Computed values

Task: estimate the PBEsol on rescaled r2SCAN geometries result for cleavage through a sheet of Sb on Si sites in the (111) plane of CoSi2 in Fm-3m (fluorite-type structure, 2.05 Sb per nm² or 1 per 4 primitive cells of the plane, neutral cell, cut between atomic planes 1.53 Å apart, with Si outermost on both sides) (remark: not checked against measurements).
Answer: change in work of separation per Sb solute atom vs. the undoped crystal, without surface relaxation -1.57 eV, critical stress σ$_{c}$ for rigid cleavage, estimated at the r²SCAN peak-stress opening 25.2 GPa and relative change in peak traction compared with the pure crystal, estimated at the r2SCAN peak opening -13.7 %